Calculated properties

## Mo(110)-(2×1) with 0.5 ML of O in threefold hollow sites, C atom (bonded to 2 O and C) of intact adsorbed tBuCOOH, surface coverage 0.89 nm⁻²
PBEsol ΔSCF on r2SCAN+rVV10 geometries results
remark: not checked against measurements
core-level C 1s binding-energy shift (relative to C bonded to 2 O and C in gaseous tBuCOOH, after adding the adsorbate-free surface's work function): -1.90 eV

## baddeleyite-type HfO2, C_O-C_O pair, charge -2, on the O site with 4 Hf at 2.14 to 2.25 Å and the O site with 3 Hf at 2.04 to 2.14 Å, atom: C with 1 C at 1.55 Å and 4 Hf at 2.10 to 2.72 Å, part of the defect
HSE06 ΔSCF on r2SCAN geometries results
remark: such values missed their lab check
C 1s core-level shift with respect to the carbon interstitial in the +4 charge state: -10.92 eV

## amorphous SiO2 surface with OH at an areal density of 4.1 nm⁻², C atom (in C6H15O3Si; bonded to 2 H, O and C; one of 3 alike) of the adsorbed product of the step O-H* + Si(OEt)4 → O-Si(OEt)3* + EtOH, surface coverage 0.69 nm⁻²
r2SCAN ΔSCF on r2SCAN+rVV10 geometries results
remark: not checked against measurements; one small patch, and a learned potential made the glass; the surface is metastable, as it has a lower form; the product may have lower forms
core-level C 1s binding-energy shift (relative to C bonded to 2 H, O and C in gaseous Si(OEt)4): 0.04 eV
initial-state part of the C 1s shift (relative to C bonded to 2 H, O and C in gaseous Si(OEt)4): 0.61 eV
final-state (screening) part of the C 1s shift (relative to C bonded to 2 H, O and C in gaseous Si(OEt)4): -0.57 eV

## bare NiSi (010) substrate (Pnma axes, b < a, c), C atom (in C3H10AlN; bonded to 3 H and N; one of 3 alike) of reacted AlH3(NMe3) (split into C3H11AlN (on Ni and Si) and H (on Si)), surface coverage 0.89 nm⁻²
RPBE ΔSCF on r2SCAN+rVV10 geometries results
remark: not checked against measurements; the thin slab distorts; the surface is metastable, as it has a lower form; other products may be lower; the hole is probably overscreened in this small cell
core-level C 1s binding-energy shift (relative to C bonded to 3 H and N in gaseous AlH3(NMe3), after adding the adsorbate-free surface's work function): -0.59 eV